First-principles data

formula & space group & case & functional & bond length d of the most stretched C–C pair at a tensile strain of 0% [Å] & bond length d of the most stretched C–C pair at a tensile strain of 1% [Å] & bond length d of the most stretched C–C pair at a tensile strain of 2.5% [Å] & bond length d of the most stretched C–C pair at a tensile strain of 5% [Å] & bond length d of the most stretched C–C pair at a tensile strain of 7.5% [Å] & bond length d of the most stretched C–C pair at a tensile strain of 10% [Å] \\
\hline
C & Fd-3m & in tension along [100], other stresses relaxed & r2SCAN & 1.541 & 1.545 & 1.552 & 1.564 & 1.576 & 1.590 \\